crystal  space group  system  theory  remark  result
tetragonal PdRh  #141  +1% uniaxial strain parallel to [001]  LAK  -  density of states N(E) averaged over approximately E_F ± 0.2 eV 1.635 states/eV per atom; average Fermi velocity 3.049 10⁵ m/s
monoclinic MnScO₃  #14  -  MS1  not the ground state  net spin moment 0.80 Bohr magnetons per atom
C12H12N2S2  P-1  at 3 GPa  DFT-LDA  -  theoretical electronic band gap 1.77 eV
rhombohedral Al₇P₄Sb₃  #146  ε_biax = -3% in the (11-20) plane, all other strains zero  DFT (r2SCAN)  -  m_h* (harmonic average over directions) 0.359 m₀; strain energy E_s 25.55 meV atom⁻¹; average in-plane stress (tensile positive) -6.043 GPa
orthorhombic GaCsTe₂  #40  -  DFT (r2SCAN)  -  formation enthalpy -0.85 eV per atom
monoclinic SnVTiTaS₈  #10  -  vdW-DF2  -  density of states N(E) averaged over approximately E_F ± 0.4 eV 0.351 states/eV per atom; near-E_F spin polarization 52.31 %; largest local spin magnetic moment μ_spin 1.646 μ_B
PdSi2  Pnnm  -  PET-MAD-S 1.6 (machine-learned potential)  -  bulk modulus K 135 GPa
alpha-O  #12  +1% uniaxial strain parallel to [010]  DFT-LDA  doubtful: a reported test of magnetic order or of stability may not show what is said of it  net spin moment 1.00 Bohr magnetons per atom
monoclinic AlGaN₂  #12  -  DFT (PBEsol)  -  theoretical electronic band gap 1.87 eV
orthorhombic NiZrAs  #63  -  vdW-DF-cx  doubtful: it includes the strain energy of another functional's geometry  formation enthalpy -0.54 eV per atom
trigonal Cd₃BeMg₂Te₆  #156  -0.5% equibiaxial strain in (0001)  DFT (r2SCAN)  -  m_h* (harmonic average over directions) 0.345 m₀; strain energy E_s 0.427 meV atom⁻¹; average in-plane stress (tensile positive) -0.354 GPa
trigonal Si₃GeSn₂  #156  ε_biax = -3% in the (0001) plane, all other strains zero  DFT (r2SCAN)  -  theoretical electronic band gap 0.00 eV